indium gallium oxide (amorphous, 1 In per 5 Ga), O atom (of a hydroxyl; neighbours Ga at 1.98 Å (which has 5 O), Ga at 2.24 Å (5 O), In at 2.27 Å (6 O); H at 0.973 Å; 0.97 Å from the defect) at interstitial H (charge -1; as a hydroxyl; nearest metals Ga at 2.5 Å, In at 2.5 Å, Ga at 2.5 Å, Ga at 2.8 Å and In at 2.9 Å) / r²SCAN (remark: such values missed their lab check; a learned potential made the glass; metals trap two of the electrons, and in HSE06 such forms are almost never as stable as charge +1) / ¹⁷O C_Q: -6.44 MHz / ηQ: 0.21
wurtzite cadmium(II) selenide in P63mc, point defect Cl_i / DD-RSH-CAM (remark: a lower state may be missing; spin-orbit coupling matters here, and is left out; the guest may have taken a host atom's site; this method missed its lab check) / E(1−/1+) - E_VBM: 1.16 eV / E_CBM - E(1−/1+): 0.94 eV
gas-phase dissociative ionization e⁻ + ZrCl4(py) → ZrCl4⁺ + pyridine + 2 e⁻, py: pyridine / PBE0-D3(BJ)//ωB97X-D3(BJ) (remark: not checked against measurements) / thermodynamic threshold energy at 0 K: 12.07 eV
elementary step HCN* → CN* + H* at the Ni/Si-terminated (111) surface of NiSi / harmonic transition-state theory on rev-vdW-DF2 (remark: this method missed its lab check on barriers) / log₁₀ of the forward rate constant kf (s⁻¹) at 200 °C: 0.1 / log₁₀ of the forward rate constant kf (s⁻¹) at 300 °C: 2.5 / log₁₀ of the forward rate constant kf (s⁻¹) at 400 °C: 4.2 / log10(k_rev/s⁻¹) at 300 °C, per site at unit coverages: 4.8 / log10 of the reactive sticking coefficient at 300 °C: 0.0
indium zinc oxide (amorphous, 1 In per 2 Zn), O atom (bonded to 4 In; 2.70 Å from the defect) at an O vacancy (charge 0; the missing O was bonded to 1 In and 3 Zn; nearest metals In at 1.3 Å, Zn at 1.7 Å, Zn at 2.4 Å, Zn at 2.6 Å and Zn at 3.5 Å) / r²SCAN (remark: not checked against measurements; a learned potential made the glass; with the core hole its sign may differ) / O 1s BE shift (initial state only) vs. mean O BE of the defect-free film: 0.35 eV / change in the atom's initial-state O 1s binding energy on introducing the defect: 0.20 eV
gas-phase dissociation Mo(OEt)⁻ → Mo⁻ + OEt / ωB97M-V//ωB97X-D3(BJ) (remark: not checked against measurements; a structure keeps a stray imaginary mode) / D(0 K): 3.13 eV
bulk iridium in Fm-3m, etch reaction Ir(s) + 2 Hhfac(g) → Ir(hfac)2(g) + H2(g) / rev-vdW-DF2//r²SCAN+rVV10 (remark: only r2SCAN+rVV10 has a lab check's verdict) / overall reaction energy, normalised to the number of atoms removed: 2.52 eV
aqueous Si-O scission with the H3PO4/H3O⁺ pair as the etchant (Si(OSiH3)2F-OSiH3 cluster for SiO2), 3 further explicit waters, etchant at 1 mol/L, its parts already together, associative path / ωB97M-V/SMD//B3LYP-D4 (remark: this method missed its lab check) / gas-phase electronic contribution to the activation free energy at 25 °C: -6.6 kJ/mol / implicit solvation term in ΔG‡ (25 °C): -2.6 kJ/mol / zero-point vibrational energy (ZPVE) contribution to the Gibbs energy of activation at 25 °C: 6.9 kJ/mol / ΔH‡_thermal (25 °C, excl. ZPE): -2.7 kJ/mol / entropic contribution (−TΔS‡) to the Gibbs free energy of activation at 25 °C: 65.8 kJ/mol